Calculated properties

V_O near the a-SiO2/a-InGaZnO4 interface, model 2, z = 6.6 Å into amorphous InGaZnO4, with z = 0 at interface 1
functional: HSE06 hybrid DFT
remark: one site in one model; a metastable level; the glass itself may hold the carrier; this method missed its lab check
Fermi level above the amorphous InGaZnO4 VBM at which charge states +1 and 0 have equal formation energy: 1.98 eV

an O vacancy with added NH near the interface of amorphous Al2O3 on amorphous InGaZnO4, 0.4 Å into the amorphous Al2O3 from interface 2
functional: HISS
remark: one site in one model; a metastable level in HSE06; the passivant doesn't stay bonded at the defect; the same calculation in HSE06 missed its lab check
Fermi level above the amorphous InGaZnO4 VBM at which charge states +2 and +1 have equal formation energy: 2.17 eV
Fermi level above the amorphous InGaZnO4 VBM at which charge states +1 and 0 have equal formation energy: 1.88 eV

near-interfacial V_O in an amorphous HfO2/InGaZnO4 bilayer, both layers amorphous, z = 4.1 Å into a-InGaZnO4 (z = 0 at interface 2), bonding neighbors: 1 Ga, 3 In
functional: TASK
remark: one site in one model; one charge is only metastable; the glass itself may hold the carrier; the defect moves or rebonds away from this site; a nearby site is lower; a lower state of another sort isn't counted; a lower structure may be missing; the same calculation in HSE06 missed its lab check
Fermi level above the amorphous InGaZnO4 VBM at which charge states +2 and +1 have equal formation energy: 2.99 eV